Relaxed structures from a DFT study of Cr on Ti's site in TiO2 (P42/mnm)

They can include metastable forms, forms that only their symmetry keeps from distorting, and reference structures, such as a clean host or a free molecule. Many lattices were held, and may come from another functional. Learned potentials proposed many of the starting structures, and made any amorphous part.

A supercell with the defect (1 Cr, 96 O and 47 Ti atoms, charge +2), relaxed in r2SCAN:
144
Lattice="0 9.1924 8.8595 9.1924 0 -8.8595 0 9.1924 -8.8595" pbc="T T T"
O 7.8 7.798 -14.771
Ti 9.183 9.248 -14.806
Ti 6.922 6.904 -13.292
O 5.515 8.323 -13.281
O 8.29 10.093 -13.261
O 7.802 7.805 -11.801
Ti 4.636 9.229 -11.804
O 6.032 10.618 -11.709
O 7.756 12.338 -11.64
O 8.288 5.491 -10.338
Ti 6.874 6.887 -10.337
O 5.487 8.295 -10.334
O 3.691 10.097 -10.338
O 8.245 10.158 -10.336
Cr 7.153 11.451 -10.337
O 5.514 12.875 -10.336
O 8.29 14.677 -10.337
O 6.028 10.621 -8.964
O 7.756 12.338 -9.032
O 7.78 3.202 -8.859
Ti 9.182 4.614 -8.861
O 5.994 6.002 -8.854
O 7.799 7.804 -8.871
Ti 4.619 9.247 -8.866
Ti 4.65 13.72 -8.882
O 5.994 15.187 -8.855
O 3.209 7.821 -8.841
O 8.285 0.914 -7.387
Ti 6.89 2.348 -7.415
O 5.496 3.702 -7.38
O 3.695 5.501 -7.379
O 8.285 5.493 -7.372
Ti 6.892 6.911 -7.38
O 0.896 8.304 -7.381
O 5.509 8.326 -7.392
O 3.717 10.118 -7.385
O 8.286 10.091 -7.411
Ti 2.298 11.521 -7.385
O 5.513 12.865 -7.392
O 8.282 14.668 -7.407
Ti 6.906 16.099 -7.388
Ti 2.289 6.918 -7.343
Ti 6.812 11.38 -7.337
O 5.991 1.388 -5.903
O 3.189 3.205 -5.918
O 7.775 3.177 -5.866
Ti 4.602 4.612 -5.91
Ti 9.142 4.559 -5.894
O 1.397 5.986 -5.92
O 5.987 6.003 -5.908
O 3.194 7.787 -5.902
O 7.794 7.799 -5.901
Ti 4.549 9.156 -5.903
Ti 9.171 9.241 -5.867
O 1.394 10.598 -5.902
O 5.988 10.582 -5.909
O 3.189 12.404 -5.895
O 7.775 12.368 -5.946
Ti 9.153 13.739 -5.918
Ti 4.612 13.819 -5.902
O 5.994 15.195 -5.905
Ti 6.817 2.187 -4.475
O 0.908 8.281 -4.456
O 3.72 0.92 -4.427
Ti 2.311 2.304 -4.426
O 5.513 3.671 -4.421
O 3.701 5.479 -4.43
O 8.28 5.477 -4.404
Ti 2.313 6.785 -4.415
Ti 6.898 6.905 -4.425
O 5.489 8.3 -4.433
O 3.69 10.091 -4.431
O 8.283 10.105 -4.426
Ti 2.313 11.507 -4.43
Ti 6.888 11.541 -4.398
O 0.871 12.884 -4.401
O 5.497 12.897 -4.432
O 3.698 14.697 -4.435
O 8.292 14.682 -4.441
O 3.19 3.201 -2.953
Ti 0.005 4.596 -2.951
O 5.991 5.994 -2.958
O 3.193 7.782 -2.963
Ti 0.097 9.091 -3.034
Ti 4.592 9.19 -2.954
O 5.987 10.6 -2.962
O 3.193 12.397 -2.953
O 7.782 12.393 -2.954
Ti 4.578 13.808 -2.953
O 5.996 15.195 -2.962
O 3.211 17.011 -2.971
Ti 4.648 4.524 -2.93
O 1.398 5.988 -2.948
O 7.795 7.793 -2.95
Ti 9.174 9.194 -2.938
O 1.38 10.591 -2.942
Ti 0.123 13.913 -2.948
O 1.419 15.224 -2.938
Ti 2.27 2.286 -1.476
O 0.882 3.695 -1.474
O 3.71 5.484 -1.476
Ti 2.387 6.878 -1.477
Ti 6.863 6.873 -1.477
O 0.889 8.305 -1.477
O 5.488 8.294 -1.476
O 3.691 10.086 -1.477
O 8.281 10.096 -1.476
Ti 2.277 11.474 -1.476
Ti 6.853 11.491 -1.476
O 0.907 12.91 -1.476
O 5.486 12.896 -1.477
O 3.703 14.717 -1.476
Ti 2.402 16.209 -1.476
O 0.914 17.509 -1.477
O 1.394 1.405 0.008
O 3.19 3.203 -0.001
O 1.396 5.992 -0.006
O 3.192 7.783 0.008
O 7.798 7.792 -0.005
Ti 4.588 9.194 0.001
Ti 9.18 9.195 -0.013
O 1.379 10.588 -0.013
O 5.987 10.6 0.008
O 3.193 12.393 0.001
Ti 4.574 13.8 -0.002
Ti 0.117 13.916 -0.004
O 1.418 15.224 -0.016
Ti 0.088 9.084 0.081
O 0.87 12.879 1.445
O 0.882 3.699 1.487
O 3.702 5.483 1.476
Ti 2.312 6.788 1.461
O 0.905 8.28 1.502
O 5.493 8.298 1.478
O 3.69 10.086 1.479
Ti 2.305 11.493 1.476
O 3.196 7.787 2.95
O 1.393 10.592 2.949
O 1.396 5.989 2.966
Ti 4.562 9.147 2.95
Ti 2.285 6.924 4.389
O 0.893 8.303 4.429
O 0.884 12.885 4.419
O 1.393 10.595 5.899

A supercell with the defect (1 Cr, 216 O and 107 Ti atoms, charge +2), relaxed in r2SCAN:
324
Lattice="0 -13.7886 -8.8595 0 -13.7886 8.8595 -13.7886 -9.1924 0" pbc="T T T"
O -12.892 -23.877 -7.381
O -10.085 -22.086 -7.384
Ti -11.478 -20.699 -7.387
O -8.289 -19.282 -7.382
O -5.496 -17.486 -7.381
Ti -6.891 -16.084 -7.381
Ti -2.303 -16.077 -7.383
O -3.705 -14.678 -7.376
O -0.903 -12.885 -7.379
Ti -4.635 -13.745 -5.953
O -12.38 -26.178 -5.908
O -10.585 -24.375 -5.906
Ti -13.787 -22.978 -5.907
Ti -9.202 -22.94 -5.918
O -12.39 -21.582 -5.904
O -7.79 -21.585 -5.913
O -10.59 -19.782 -5.907
O -5.989 -19.791 -5.911
Ti -9.192 -18.394 -5.902
Ti -4.594 -18.384 -5.903
O -7.794 -16.977 -5.901
O -3.193 -16.989 -5.906
O -5.999 -15.176 -5.906
O -1.4 -15.188 -5.902
O -3.208 -12.385 -5.9
O -1.414 -10.585 -5.896
O -3.696 -14.693 -4.452
O -12.885 -28.481 -4.432
O -10.089 -26.676 -4.434
Ti -11.48 -25.27 -4.425
Ti -6.905 -25.213 -4.402
O -12.891 -23.881 -4.43
O -8.292 -23.878 -4.433
O -10.087 -22.079 -4.438
O -5.502 -22.095 -4.441
Ti -11.508 -20.665 -4.429
Ti -6.884 -20.68 -4.427
Ti -2.313 -20.713 -4.426
O -12.894 -19.282 -4.427
O -8.291 -19.284 -4.432
O -3.698 -19.289 -4.429
O -10.09 -17.485 -4.43
O -5.492 -17.482 -4.429
O -0.891 -17.49 -4.427
Ti -11.497 -16.12 -4.413
Ti -6.894 -16.093 -4.433
Ti -2.25 -16.136 -4.437
O -8.279 -14.665 -4.417
O -5.503 -12.882 -4.397
O -0.906 -12.888 -4.424
Ti -2.288 -11.497 -4.429
O -3.728 -10.107 -4.401
O -0.9 -8.285 -4.427
O -12.387 -30.779 -2.953
O -10.594 -28.977 -2.956
Ti -13.761 -27.598 -2.954
Ti -9.192 -27.58 -2.956
O -12.385 -26.182 -2.955
O -7.793 -26.173 -2.96
O -10.593 -24.375 -2.953
O -5.999 -24.377 -2.952
Ti -13.783 -22.986 -2.95
Ti -4.578 -22.969 -2.955
O -12.388 -21.582 -2.953
O -7.793 -21.582 -2.955
O -3.198 -21.586 -2.951
O -10.592 -19.781 -2.954
O -5.993 -19.79 -2.956
O -1.397 -19.786 -2.956
Ti -4.584 -18.388 -2.951
O -7.791 -16.981 -2.957
O -3.199 -16.982 -2.952
O -10.588 -15.185 -2.957
O -1.406 -15.185 -2.953
Ti -4.52 -13.883 -3.039
O -1.409 -10.588 -2.952
Ti -0.025 -9.191 -2.955
O -1.385 -5.977 -2.964
Ti -9.201 -22.964 -2.95
Ti -9.188 -18.386 -2.948
O -12.388 -16.985 -2.949
O -5.989 -15.177 -2.942
Ti -9.189 -13.791 -2.938
O -7.772 -12.367 -2.852
O -3.217 -12.394 -2.941
Ti -4.473 -9.074 -2.948
O -3.177 -7.769 -2.942
O -6.043 -10.642 -2.778
O -12.888 -33.08 -1.476
O -10.088 -31.275 -1.477
Ti -11.459 -29.891 -1.477
O -12.888 -28.482 -1.477
O -8.295 -28.472 -1.476
O -10.088 -26.673 -1.477
O -5.498 -26.676 -1.477
Ti -11.49 -25.282 -1.477
Ti -6.918 -25.289 -1.477
Ti -2.307 -25.289 -1.477
O -12.894 -23.883 -1.475
O -8.297 -23.879 -1.477
O -3.703 -23.882 -1.477
O -10.09 -22.078 -1.476
O -5.494 -22.085 -1.477
O -0.897 -22.084 -1.477
Ti -11.508 -20.662 -1.477
Ti -6.89 -20.687 -1.477
Ti -2.26 -20.664 -1.477
O -12.898 -19.282 -1.477
O -8.29 -19.283 -1.477
O -3.694 -19.286 -1.475
O -10.085 -17.482 -1.476
O -5.499 -17.491 -1.477
O -0.895 -17.487 -1.476
Ti -11.485 -16.069 -1.476
Ti -6.888 -16.09 -1.476
Ti -2.267 -16.111 -1.476
O -12.885 -14.68 -1.477
O -8.301 -14.692 -1.475
O -3.718 -14.666 -1.476
O -10.101 -12.888 -1.478
O -0.902 -12.888 -1.477
O -5.564 -12.827 -1.476
Ti -11.492 -11.466 -1.478
Cr -6.663 -11.533 -1.476
Ti -2.319 -11.513 -1.477
O -8.284 -10.103 -1.477
O -3.694 -10.081 -1.476
O -5.495 -8.302 -1.477
O -0.897 -8.277 -1.476
Ti -6.898 -6.896 -1.476
Ti -2.209 -6.788 -1.476
O -3.683 -5.486 -1.477
O -0.897 -3.691 -1.477
O -6.044 -10.641 -0.175
O -7.773 -12.365 -0.102
O -12.386 -35.375 0
O -10.586 -33.575 0.001
Ti -9.187 -32.181 0.005
O -12.387 -30.778 0
O -7.794 -30.772 0.001
O -10.594 -28.976 0.002
O -5.996 -28.974 0.001
Ti -13.76 -27.597 0.001
Ti -9.197 -27.576 0.003
Ti -4.601 -27.585 -0.013
Ti -0.01 -27.568 0.001
O -12.384 -26.183 0.002
O -7.793 -26.173 0.007
O -3.201 -26.178 0.001
O -10.592 -24.376 0
O -5.998 -24.377 -0.001
O -1.407 -24.379 0.003
Ti -9.2 -22.965 -0.005
Ti -4.582 -22.966 0
Ti 0.001 -23.005 -0.005
O -12.39 -21.582 0
O -7.793 -21.582 0.002
O -3.198 -21.586 -0.002
O -10.592 -19.781 0.001
O -5.994 -19.789 0.003
O -1.397 -19.786 0.003
Ti -9.192 -18.389 -0.006
Ti -4.593 -18.381 -0.001
O -12.388 -16.986 -0.005
O -7.792 -16.982 0.003
O -3.201 -16.98 -0.001
O -10.591 -15.183 0.004
O -5.991 -15.178 -0.011
O -1.407 -15.184 0.001
Ti -9.204 -13.78 -0.014
Ti -0.004 -13.784 -0.002
Ti -13.754 -13.748 0.005
O -12.383 -12.383 0.003
O -3.218 -12.395 -0.012
O -10.594 -10.586 -0.002
O -1.41 -10.59 0
Ti -9.142 -9.23 -0.026
Ti -0.028 -9.194 0.001
Ti -4.474 -9.072 -0.005
O -7.792 -7.792 -0.001
O -3.178 -7.768 -0.011
O -5.989 -5.999 -0.003
O -1.385 -5.977 0.011
Ti -4.598 -4.592 0.002
O -3.198 -3.192 0.003
O -1.404 -1.394 0.001
Ti -4.523 -13.885 0.086
Ti -6.905 -25.214 1.449
O -5.505 -12.882 1.444
O -3.73 -10.108 1.447
O -12.892 -33.077 1.481
O -10.089 -31.273 1.478
Ti -11.501 -29.906 1.465
O -12.885 -28.481 1.479
O -8.298 -28.475 1.48
O -10.088 -26.676 1.482
O -5.502 -26.665 1.469
Ti -11.484 -25.266 1.47
Ti -2.309 -25.278 1.477
O -12.891 -23.881 1.475
O -8.292 -23.878 1.48
O -3.711 -23.887 1.487
O -10.088 -22.08 1.484
O -5.502 -22.095 1.487
O -0.9 -22.083 1.475
Ti -11.509 -20.67 1.476
Ti -6.886 -20.681 1.474
Ti -2.32 -20.705 1.472
O -12.895 -19.283 1.475
O -8.291 -19.284 1.479
O -3.7 -19.288 1.475
O -10.091 -17.485 1.477
O -5.495 -17.482 1.477
O -0.891 -17.49 1.474
Ti -11.501 -16.122 1.46
Ti -6.908 -16.088 1.48
Ti -2.251 -16.136 1.484
O -12.886 -14.688 1.476
O -8.282 -14.664 1.463
O -3.698 -14.693 1.499
O -10.073 -12.869 1.468
O -0.908 -12.889 1.474
Ti -7.001 -11.6 1.512
Ti -11.471 -11.46 1.482
Ti -2.295 -11.499 1.477
O -8.276 -10.112 1.46
O -5.507 -8.316 1.452
O -0.899 -8.286 1.474
Ti -6.89 -6.894 1.473
Ti -2.274 -6.865 1.529
O -3.694 -5.495 1.475
O -0.891 -3.691 1.481
Ti -0.005 -22.982 2.941
O -1.398 -19.782 2.943
Ti -9.194 -18.396 2.948
Ti -4.599 -18.382 2.949
O -7.797 -16.977 2.948
O -10.596 -15.191 2.947
O -1.4 -15.189 2.949
Ti -13.749 -13.78 2.938
O -3.21 -12.385 2.948
O -6.014 -10.613 2.915
O -1.415 -10.585 2.942
Ti -4.637 -9.236 2.94
O -3.199 -7.799 2.943
O -12.391 -30.778 2.956
O -10.595 -28.98 2.96
Ti -13.751 -27.569 2.969
Ti -9.244 -27.633 2.952
O -12.38 -26.18 2.954
O -7.799 -26.19 2.956
O -10.583 -24.378 2.952
O -6.013 -24.401 2.991
Ti -13.782 -22.985 2.956
Ti -4.638 -23.024 2.968
Ti -9.203 -22.942 2.964
O -12.389 -21.584 2.951
O -7.79 -21.586 2.96
O -3.201 -21.586 2.963
O -10.591 -19.783 2.954
O -5.99 -19.792 2.958
O -12.392 -16.99 2.951
O -3.194 -16.989 2.952
O -6.001 -15.175 2.952
Ti -9.249 -13.841 2.953
Ti -4.638 -13.748 3
O -7.801 -12.401 2.95
Ti -0.005 -9.198 2.964
O -1.397 -5.994 2.963
O -12.886 -28.476 4.43
O -10.071 -26.661 4.439
Ti -7 -25.388 4.394
Ti -11.46 -25.265 4.422
O -12.891 -23.88 4.427
O -8.276 -23.901 4.447
O -10.084 -22.087 4.43
Ti -11.476 -20.7 4.434
Ti -6.891 -20.684 4.433
Ti -2.276 -20.654 4.377
O -12.892 -19.29 4.425
O -8.29 -19.282 4.429
O -3.695 -19.283 4.432
O -10.09 -17.485 4.429
O -5.497 -17.485 4.428
O -0.892 -17.481 4.425
Ti -11.5 -16.117 4.441
Ti -6.89 -16.084 4.428
Ti -2.305 -16.078 4.429
O -8.3 -14.686 4.426
O -3.706 -14.679 4.422
O -5.503 -12.877 4.437
O -0.902 -12.887 4.425
Ti -2.302 -11.495 4.43
O -3.711 -10.099 4.419
O -0.9 -8.296 4.431
O -5.508 -22.106 4.455
Ti -13.756 -27.539 5.901
O -12.383 -26.173 5.903
O -10.594 -24.376 5.907
Ti -9.143 -23.019 5.932
O -12.385 -21.587 5.906
O -7.792 -21.581 5.907
O -10.586 -19.787 5.905
O -5.99 -19.788 5.909
Ti -13.783 -18.411 5.914
Ti -9.186 -18.392 5.901
Ti -4.597 -18.384 5.904
O -7.795 -16.983 5.905
O -3.199 -16.981 5.903
O -5.997 -15.185 5.906
O -1.403 -15.184 5.905
Ti -4.602 -13.796 5.919
Ti -0.001 -13.788 5.902
O -3.201 -12.39 5.904
O -1.407 -10.591 5.903
O -12.897 -23.881 7.384
O -10.08 -22.091 7.383
Ti -11.46 -20.713 7.383
O -8.292 -19.283 7.383
O -5.496 -17.487 7.383
Ti -6.904 -16.093 7.383
Ti -2.291 -16.098 7.382
O -3.7 -14.686 7.383
O -0.9 -12.885 7.381
